Task: estimate the r2SCAN meta-GGA result for interstitial Te in YSi3 in I4/mmm (remark: with the framework broken).
Answer: binding energy of one added Te atom -2.48 eV